DFT results

Formula; Case; Theory; Remark; Result
a-InGaZnO (In:Ga:Zn = 2:1:1); "metal with a share of the trapped electrons at an O vacancy holding one H (charge -1; with two electrons trapped on metals)"; r²SCAN; "such values missed their lab check; a learned potential made the glass; some sites may ionize in a larger cell; some sites aren't minima in HSE06; some sites include a lasting rearrangement of the glass; most sites are probably less stable than at charge +1"; "size of the quadrupole coupling C_Q of ⁷¹Ga (mean over 7 sites where that is Ga) 21.9 MHz; size of the quadrupole coupling C_Q of ⁷¹Ga (lowest of 7 sites where that is Ga) 8.4 MHz; size of the quadrupole coupling C_Q of ⁷¹Ga (highest of 7 sites where that is Ga) 38.8 MHz; scatter (1σ) of the size of the quadrupole coupling C_Q of ⁷¹Ga (over 7 sites where that is Ga) 9.4 MHz"
low-density amorphous InGaZnO4 (5.24 g/cm³); metal atom (of those within 4 Å) whose 1s level changes most at interstitial H (charge +1); LAK on r²SCAN geometries; "such values missed their lab check; a learned potential made the glass; some sites aren't minima in HSE06"; "size of the quadrupole coupling C_Q of ⁷¹Ga (mean over 11 sites where that is Ga) 16.5 MHz; size of the quadrupole coupling C_Q of ⁷¹Ga (lowest of 11 sites where that is Ga) 7.0 MHz; size of the quadrupole coupling C_Q of ⁷¹Ga (highest of 11 sites where that is Ga) 28.6 MHz; scatter (1σ) of the size of the quadrupole coupling C_Q of ⁷¹Ga (over 11 sites where that is Ga) 6.3 MHz"